Calculated properties

Within r2SCAN+rVV10, B2 HoHg(100) on top of orthorhombic K₂PtS₂(001) is found to have a minimum atom–atom distance between film and substrate of 2.96 Å and a dipole potential step across the interface of 2.74 eV.

Pbcm PbO(100) on R-3m CuAlO2(11-20) was studied in r2SCAN+rVV10, where its work of separation per unit area equals 0.573 J/m^2, its minimum atom–atom distance between film and substrate equals 1.82 Å and its dipole potential step across the interface equals -0.983 eV.

Within r2SCAN+rVV10, orthorhombic ZrSi(010) on top of tetragonal Ti₂N(110) is found to have a minimum atom–atom distance between film and substrate of 1.99 Å.

Within r2SCAN+rVV10, palmierite-type Ba₃P₂O₈(0001) on top of hexagonal WSe₂(0001) is found to have a work of separation per unit area of 0.319 J/m^2, a minimum atom–atom distance between film and substrate of 3.61 Å and a dipole potential step across the interface of -0.410 eV.

Within r2SCAN+rVV10 with HSE06 band edges, the orthorhombic ScAlN₂(100) [wurtzite (11-20)]/orthorhombic Ca₂Si(100) interface is found to have a valence-band edge of the film above that of the substrate of -3.47 eV and a conduction-band edge of the film above that of the substrate of 0.0598 eV.

TaN on Si(001) was studied in r2SCAN with HSE06 band edges (remark: this method failed a lab check: a barrier's change between two nitrides or other such compounds on Si or Ge), where its n-type Schottky barrier equals 0.636 eV and its p-type Schottky barrier equals 0.483 eV.

a PtS₂/PtTeS heterobilayer was studied in r2SCAN+rVV10 with HSE06 band edges (remark: this method failed a lab check: barrier for holes), where its valence-band edge of the bottom layer above that of the top layer equals 0.469 eV.

the benitoite-type BaTiSi₃O₉(0001)/GaSe(0001) (P6₃/mmc) interface was studied in r2SCAN+rVV10 with HSE06 band edges, where its valence-band edge of the film above that of the substrate equals -2.54 eV and its conduction-band edge of the film above that of the substrate equals 0.738 eV.